Computed values

| Crystal | Symmetry | Case | Theory | Result |
|---|---|---|---|---|
| ordered Cd0.8Zn0.2Te | I-4, #82 | (1 0 0) surface plane, film thickness 5.1 Å | r2SCAN | VBM depth below vacuum 5.6 eV |
| Ir7Sc4Ge6 | Im-3m, #229 | Ga_{Ge} defect, sublattice concentration 1/12 | vdW-DF-cx | density of electronic states g(E) within roughly 0.4 eV on either side of the Fermi level 0.418 states/eV per atom |
| CaNi5Al7 | Imm2 | neutral Al-on-Ni antisite (next to 6 Al and 4 Ni), 26-atom cell | HSE03 | density of electronic states g(E) within roughly 0.4 eV on either side of the Fermi level 0.315 states/eV per atom |
| CrMo2HfN4 | Pm, #6 | - | r2SCAN | unit-cell parameter a 5.072 Å; cell length b 2.937 Å; c lattice constant 11.00 Å |
| Al2C | P-3m1 | - | PBEsol | cell volume per atom 12 Å³/atom |
| Hf5Pd3 | P4/mmm | - | PBEsol | lowest q = 0 optical phonon frequency ν_opt (minus sign if imaginary) 44.67 cm-1 |
| TiSiGe | Fdd2, #43 | (0 1 0) surface plane, film thickness 10.8 Å | PBEsol | γ_surf 1.9 J/m² |
| famatinite-type Cu3SbSe4 | - | Re_{Cu} defect (site 2 of 2), sublattice concentration 1/12 | HSE03 | density of electronic states g(E) within roughly 0.4 eV on either side of the Fermi level 0.257 states/eV per atom |